Calculated properties

Crystal; Space group; System; Method; Seebeck coefficient at 300 K (doping 1e+18 per cm³) [μV/K]; Seebeck coefficient at 300 K (doping 1e+19 per cm³) [μV/K]; Seebeck coefficient at 300 K (doping 1e+20 per cm³) [μV/K]; Seebeck coefficient at 300 K (doping 1e+21 per cm³) [μV/K]
SrCa2O3; P-3m1; electron transport; HSE06 with spin–orbit coupling; -524; -327; -146; -37